Computed values

According to HISS, a (10-11) surface slab of AlP$_{3}$ (~10 Å thick, outermost Al replaced by Ga) (remark: doubtful: this k-mesh is coarse for a metal) has a conduction band minimum below the vacuum level of 4.40 eV.
According to HSE06, the (001) surface of SnGe$_{2}$ [Cmcm] (hydrogen-terminated film, 3.4 Å thick) has a conduction band minimum below the vacuum level of 3.91 eV.
At the PBEsol level, the (010) surface of ordered Cd$_{0.2}$Hg$_{0.8}$Se$_{0.2}$Te$_{0.8}$ [Imm2] (thickness t = 9.1 Å) shows a conduction band minimum below the vacuum level of 4.36 eV.
According to HSE06, the (110) surface of CsVCl$_{6}$ [F-43m] (thickness t = 10.6 Å) has a conduction band minimum below the vacuum level of 5.91 eV.